| formula | symmetry | case | method | remark | result |
|---|---|---|---|---|---|
| diffusion of the interstitial H along the coincidence interface of Al3Sc(111) with Ti(0001) | - | near-coincidence match 1:4, rotated through 0°, Ti layer strained in plane by -1.6% and -1.6% | PBEsol | the same calculation in r2SCAN missed its lab check; an idealized interface | migration barrier (along [10-1]) 0.81 eV; migration barrier (along [-12-1]) 0.81 eV; migration barrier in the easiest direction minus the bulk's 0.61 eV; migration barrier in the easiest direction minus the bulk's, plus the segregation energy -0.73 eV |
| TiAl3 | I4/mmm | V migration by the vacancy mechanism, starting from V on Al's site and a vacancy of Al, whose lowest pair has V moved to Ti's site | optB86b-vdW on r2SCAN geometries | - | magnetic moment of V (at the transition state) 0 μB |
| near-interface O vacancy in the nitrided SiO$_{2}$/4H-SiC system on the polar (0001) and (000-1) faces | - | 5.6 Å into the amorphous SiO2 from interface 1, the Si face, (0001), of 4H-SiC against nitrided SiO2, total charge 0, reaction: Si-Si + HF → Si-F + H-Si | HISS + transition-state theory with a kT/h prefactor | one path at one site in one model; an end point may not be fully relaxed; may include a change elsewhere in the stack; more than one step, with one saddle converged; not checked against measurements | log10 of the zero-point-corrected forward rate per second (at 125 °C) -6.0; log10 of the zero-point-corrected forward rate per second (at 400 °C) 1.9; log10 of the zero-point-corrected reverse rate per second (at 125 °C) -42.0; log10 of the zero-point-corrected reverse rate per second (at 400 °C) -19.3 |
| ordered Ga$_{0.5}$Al$_{0.5}$Sb | P$\bar{4}$m2 | Al-site Rh, chemically ordered alloy | DD-RSH-CAM | spin-orbit coupling matters here, and is left out; less sure for a partly filled d or f shell; a lower state may be missing | transition level above valence band (+1/0) 0.25 eV; transition level below conduction band (+1/0) 0.91 eV; transition level above valence band (0/-1) 0.51 eV; transition level below conduction band (0/-1) 0.65 eV |